Computed values

Crystal & Symmetry & Case & Functional & Remark & Calculated band gap with spin-orbit coupling, negative for an overlap [eV] \\
\hline
1T-hafnium(IV) sulfide & P-3m1, no. 164 & - & r2SCAN's bands with HSE06's correction to the gap (with spin-orbit coupling) & - & 1.85 \\
SrCaSn & Pnma & temperature: 300, doping: 18 & DFT (r2SCAN) & - & 0.54 \\
Tl2SnCl6 (thallium hexachlorostannate) & Fm-3m, no. 225 & temperature: 600, doping: 21 & r2SCAN's bands with HSE06's correction to the gap (with spin-orbit coupling) & - & 3.47 \\
Ru2TaTb & Fm-3m, no. 225 & temperature: 300, doping: 20 & DFT (r2SCAN) & 4f levels left out & -0.29 \\
TlInSe2 (thallium indium selenide) & R3m, no. 160 & temperature: 600, doping: 19 & r2SCAN's bands with HSE06's correction to the gap (with spin-orbit coupling) & - & 0.67 \\
Y2SiCl2 & R-3m, no. 166 & temperature: 600, doping: 20 & r2SCAN's bands with HSE06's correction to the gap (with spin-orbit coupling) & - & 0.32 \\
Zn4P2Se & I-4m2, no. 119 & temperature: 300, doping: 18 & r2SCAN's bands with HSE06's correction to the gap (with spin-orbit coupling) & - & 1.18 \\